crystal, system, theory, remark, result
product complex of the gas-phase reaction Zr(N(CH3)2)4 + SiH3OH → Zr(N(CH3)2)3(OSiH3) + HN(CH3)2, "singlet; second reactant: a molecular model of a lone silanol, in its smallest model; surface modeled: silica", ωB97X-D3(BJ), -, hydrogen–nitrogen distance for the bond that the reaction forms 1.02 Å; Mayer bond order of the new H–N bond made by the reaction 0.94
product complex of the gas-phase reaction Si(CH3)3(NHSi(CH3)3) + Si(OH)2(OSiH3)2 → Si(CH3)3(OSi(OH)(OSiH3)2) + Si(CH3)3(NH2), singlet; second reactant: a molecular model of a geminal silanol; surface modeled: silica, ωB97X-D3(BJ), -, hydrogen–nitrogen distance for the bond that the reaction forms 1.01 Å; Mayer bond order of the new H–N bond made by the reaction 0.94
reactant complex of the gas-phase reaction MoOF4 + cyclo[NHSiH2NHSiH2] → Mo(cyclo[NSiH2NHSiH2])(OH)F4, singlet; second reactant: a molecular model of a silazane ring of two Si; surface modeled: silicon nitride, ωB97X-D3(BJ), -, r_H–N (bond cleaved in the reaction) 1.02 Å; Mayer bond index of the H-N bond that the reaction cleaves 0.91; molybdenum–nitrogen distance for the bond that the reaction forms 2.21 Å; Mayer bond order of the new Mo–N bond made by the reaction 0.55; hydrogen–oxygen distance for the bond that the reaction forms 2.46 Å; Mayer bond order of the new H–O bond made by the reaction 0.00
entrance-channel complex of the gas-phase SiH3N(CH3)2 + HCOOH → SiH3OCHO + HN(CH3)2 protolysis, 2S+1 = 1, ωB97X-D3(BJ), -, hydrogen–nitrogen distance for the bond that the reaction forms 1.73 Å; Mayer bond order of the new H–N bond made by the reaction 0.12
the transition state of the gas-phase reaction Ru(cyclo[CHCHCHCHN])(EtCp) + Si(OH)4 → Ru(OSi(OH)3)(EtCp) + cyclo[CHCHCHCHNH], "singlet path; second reactant: a molecular model of a silanol, in a model with no Si-H; surface modeled: silica", ωB97X-D3(BJ), -, bond-forming H···N distance 1.25 Å; Mayer bond order (MBO) of the H–N bond being formed 0.55
transition state of the gas-phase reaction Si(CH3)3(N(CH3)2) + Si(NH2)4 → Si(CH3)3(NHSi(NH2)3) + HN(CH3)2, singlet path; second reactant: a molecular model of an amino group; surface modeled: silicon nitride, ωB97X-D3(BJ), -, bond-forming H···N distance 1.12 Å; Mayer bond order (MBO) of the H–N bond being formed 0.66
transition state of the gas-phase reaction Hf(N(CH3)2)3Cp + Si(NH2)4 → Hf(NHSi(NH2)3)(N(CH3)2)2Cp + HN(CH3)2, singlet path; second reactant: a molecular model of an amino group; surface modeled: silicon nitride, ωB97X-D3(BJ), "another of the model's groups binds in the highest saddle, which may lie too low", bond-forming H···N distance 1.38 Å; Mayer bond order (MBO) of the H–N bond being formed 0.33
intermediate species in the formation of W(NH2O)(OH)Cl2 from WO2Cl2 and NH3 by gas-phase addition, "singlet, whose only reacting bonds are the old H-N and the new N-O", ωB97X-D3(BJ), -, r_H–N (bond cleaved in the reaction) 1.03 Å; Mayer bond index of the H-N bond that the reaction cleaves 0.93; hydrogen–oxygen distance for the bond that the reaction forms 2.09 Å; Mayer bond order of the new H–O bond made by the reaction 0.04; nitrogen–oxygen distance for the bond that the reaction forms 1.38 Å; Mayer bond order of the new N–O bond made by the reaction 1.08
reactant complex of the gas-phase reaction Ru(chd)(CO)2 + Si(NH2)(OSiH3)3 → RuH(NHSi(OSiH3)3)(chd)(CO)2, "singlet; second reactant: a molecular model of an amino group on oxide; surface modeled: silicon oxynitride; chd: 1,3-cyclohexadiene", ωB97X-D3(BJ), -, r_H–N (bond cleaved in the reaction) 1.01 Å; Mayer bond index of the H-N bond that the reaction cleaves 0.93; ruthenium–hydrogen distance for the bond that the reaction forms 5.06 Å; Mayer bond order of the new Ru–H bond made by the reaction 0.00; ruthenium–nitrogen distance for the bond that the reaction forms 4.57 Å; Mayer bond order of the new Ru–N bond made by the reaction 0.02
the transition state of the gas-phase reaction Si(CH3)2(N(CH3)2)2 + Si(NH2)4 → Si(CH3)2(N(CH3)2)(NHSi(NH2)3) + HN(CH3)2, singlet path; second reactant: a molecular model of an amino group; surface modeled: silicon nitride, ωB97X-D3(BJ), -, bond-forming H···N distance 1.10 Å; Mayer bond order (MBO) of the H–N bond being formed 0.72
gas-phase reaction Mo(CO)5 + Si(NH2)(OSiH3)3 → MoH(NHSi(OSiH3)3)(CO)5, second reactant: a molecular model of an amino group on oxide; surface modeled: silicon oxynitride, ωB97X-D3(BJ), the product's new H bridges the metal and a ligand's carbon, H···N distance for the cleaved bond in the product 2.63 Å; Mayer bond order (MBO) of the cleaved H–N bond in the product 0.04; length of the new molybdenum–hydrogen bond in the reaction product 1.79 Å; Mayer bond index for the Mo-H bond formed in the product 0.52; length of the new molybdenum–nitrogen bond in the reaction product 2.12 Å; Mayer bond index for the Mo-N bond formed in the product 0.66
gas-phase reaction Hf(CH3)2Cp2 + cyclo[NHSiH2NHSiH2] → Hf(cyclo[NSiH2NHSiH2])(CH3)Cp2 + CH4, second reactant: a molecular model of a silazane ring of two Si; surface modeled: silicon nitride, ωB97X-D3(BJ), a structure keeps a stray imaginary mode, d(H–N) of the reacting bond in the second reactant 1.00 Å; H–N Mayer bond order in the second reactant (reacting bond) 0.96
transition state of the gas-phase reaction Mo(CO)5 + SiH3NHSiH3 → MoH(N(SiH3)2)(CO)5, singlet path; second reactant: a molecular model of an imide bridge; surface modeled: silicon nitride, ωB97X-D3(BJ), -, r(H–N) for the bond being broken 1.69 Å; Mayer bond order of the breaking H–N bond 0.14; bond-forming Mo···H distance 1.70 Å; Mayer bond order (MBO) of the Mo–H bond being formed 0.57; bond-forming Mo···N distance 2.23 Å; Mayer bond order (MBO) of the Mo–N bond being formed 0.48
transition state of the gas-phase reaction Si(CH3)2(N(CH3)2)2 + Si(OH)(OSiH3)3 → Si(CH3)2(N(CH3)2)(OSi(OSiH3)3) + HN(CH3)2, singlet path; second reactant: a molecular model of a lone silanol; surface modeled: silica, ωB97X-D3(BJ), -, bond-forming H···N distance 1.03 Å; Mayer bond order (MBO) of the H–N bond being formed 0.86
formation of Mo(NH2NH)(OH)F4 from MoOF4 and N2H4 via gas-phase addition, -, ωB97X-D3(BJ), -, H···N distance for the cleaved bond in the product 3.35 Å; Mayer bond order (MBO) of the cleaved H–N bond in the product 0.00; length of the new molybdenum–nitrogen bond in the reaction product 2.01 Å; Mayer bond index for the Mo-N bond formed in the product 1.59; length of the new hydrogen–oxygen bond in the reaction product 0.97 Å; Mayer bond index for the H-O bond formed in the product 0.93
transition state of the gas-phase reaction RuO4 + Si(NH2)(OSiH3)3 → RuO3(NHSi(OSiH3)3)(OH), singlet path; second reactant: a molecular model of an amino group on oxide; surface modeled: silicon oxynitride, ωB97X-D3(BJ), spin-contaminated, r(H–N) for the bond being broken 1.35 Å; Mayer bond order of the breaking H–N bond 0.34; bond-forming Ru···N distance 2.21 Å; Mayer bond order (MBO) of the Ru–N bond being formed 0.61; bond-forming H···O distance 1.16 Å; Mayer bond order (MBO) of the H–O bond being formed 0.58
transition state (TS) of NH3(g) + SiH(OSiH3)3(g) → H2(g) + Si(NH2)(OSiH3)3(g), singlet path; second reactant: a molecular model of a hydride; surface modeled: silica, ωB97X-D3(BJ), -, r(H–N) for the bond being broken 1.13 Å; Mayer bond order of the breaking H–N bond 0.62; r(Si–H) for the bond being broken 2.14 Å; Mayer bond order of the breaking Si–H bond 0.28; length of the forming H–H bond 1.29 Å; forming-bond H-H bond order (Mayer) 0.38
the reactant complex of the gas-phase reaction Ru(cyclo[CHCHCHCHN])(EtCp) + Si(NH2)4 → Ru(NHSi(NH2)3)(EtCp) + cyclo[CHCHCHCHNH], singlet; second reactant: a molecular model of an amino group; surface modeled: silicon nitride, ωB97X-D3(BJ), -, hydrogen–nitrogen distance for the bond that the reaction forms 2.24 Å; Mayer bond order of the new H–N bond made by the reaction 0.02
transition state of the gas-phase addition Ta((CH3)3CN)(N(CH3)2)3 + N2H4 → Ta((CH3)3CNH)(N(CH3)2)3(NH2NH), on the singlet potential energy surface, ωB97X-D3(BJ), -, r(H–N) for the bond being broken 1.35 Å; Mayer bond order of the breaking H–N bond 0.40; bond-forming Ta···N distance 2.31 Å; Mayer bond order (MBO) of the Ta–N bond being formed 0.63; bond-forming H···N distance 1.26 Å; Mayer bond order (MBO) of the H–N bond being formed 0.41
formation of V(NH2NH)(OH)Cl3 from VOCl3 and N2H4 via gas-phase addition, -, ωB97X-D3(BJ), -, H···N distance for the cleaved bond in the product 3.66 Å; Mayer bond order (MBO) of the cleaved H–N bond in the product 0.00; length of the new vanadium–nitrogen bond in the reaction product 1.90 Å; Mayer bond index for the V-N bond formed in the product 1.64; length of the new hydrogen–oxygen bond in the reaction product 0.97 Å; Mayer bond index for the H-O bond formed in the product 0.91
transition state of the gas-phase reaction Ru(tmm)(CO)2 + Si(NH2)(OSiH3)3 → RuH(NHSi(OSiH3)3)(tmm)(CO)2, triplet path; second reactant: a molecular model of an amino group on oxide; surface modeled: silicon oxynitride; tmm: trimethylenemethane, ωB97X-D3(BJ), -, r(H–N) for the bond being broken 1.54 Å; Mayer bond order of the breaking H–N bond 0.35; bond-forming Ru···H distance 1.66 Å; Mayer bond order (MBO) of the Ru–H bond being formed 0.55; bond-forming Ru···N distance 2.08 Å; Mayer bond order (MBO) of the Ru–N bond being formed 0.50
transition state of the gas-phase protolysis Cu(iPr-amd) + N2H4 → Cu(NH2NH) + HiPr-amd, "singlet path; HiPr-amd: N,N'-diisopropylacetamidine, iPr-amd: N,N'-diisopropylacetamidinate", ωB97X-D3(BJ), -, bond-forming H···N distance 1.28 Å; Mayer bond order (MBO) of the H–N bond being formed 0.47
gas-phase reaction Hf(CH3O)(MeCp)2(CH3) + cyclo[NHSiH2NHSiH2] → Hf(cyclo[NSiH2NHSiH2])(MeCp)2(CH3) + CH3OH, second reactant: a molecular model of a silazane ring of two Si; surface modeled: silicon nitride, ωB97X-D3(BJ), a structure keeps a stray imaginary mode, d(H–N) of the reacting bond in the second reactant 1.00 Å; H–N Mayer bond order in the second reactant (reacting bond) 0.96
transition state (TS) of HN(CH3)2(g) + Si(OCH3)(OSiH3)3(g) → Si(OH)(OSiH3)3(g) + N(CH3)3(g), singlet path; second reactant: a molecular model of a methoxy group; surface modeled: silica, ωB97X-D3(BJ), -, r(H–N) for the bond being broken 1.01 Å; Mayer bond order of the breaking H–N bond 0.94; r(C–O) for the bond being broken 2.00 Å; Mayer bond order of the breaking C–O bond 0.38; bond-forming H···O distance 1.90 Å; Mayer bond order (MBO) of the H–O bond being formed 0.04